{"formula": "stannite Cu2ZnSiS4", "sg": "I-42m", "xc": "DFT-r2SCAN", "electronic permittivity by r2SCAN": 6.76}
{"formula": "defect chalcopyrite mercury gallium selenide", "xc": "DFT-r2SCAN", "electronic permittivity by r2SCAN": 7.60}